formula	system	theory	remark	E$_{ad}$ (negative values indicate attraction to the surface) [eV]
SiMe3(NMe2) adsorbed on bare monoclinic HfO2(001)	coverage 0.95 per nm², intact	rev-vdW-DF2//r2SCAN+rVV10	not checked against measurements; the surface is metastable, as it has a lower form; a bond of the surface opens	-1.30
Zr(NMe2)4 adsorbed on TiN(111), with a full layer of O in the places of the next N	coverage 0.68 per nm², intact	vdW-DF2	not checked against measurements; partly dissociated, with a bond stretched by over 18%; an idealized termination; at best metastable, as a reacted form is lower in r2SCAN+rVV10; a bond of the surface opens	-2.94